Simulation summary

[DFT (r2SCAN)] bcc Ta, (110) facet, slab thickness = 9.3 Å (remark: doubtful: it includes the strain energy of another functional's geometry): E_surf = 2.51 J m⁻²; vs lab value: Ta (Im-3m): mean surface energy = 2.5 J/m² (solid at melting point)
[DFT (PBEsol)] monoclinic PdNiGeSi (P21/m), (010) facet, slab thickness = 3.4 Å: E_surf = 1.57 J m⁻²
[DFT (PBEsol)] orthorhombic Cd2SeTe (Pmn21), (100) facet, slab thickness = 8.9 Å: E_surf = 0.24 J m⁻²
[DFT (PBEsol)] monoclinic Zr2NiZnAl2 (C2/m), (010) facet, slab thickness = 5.7 Å: E_surf = 1.93 J m⁻²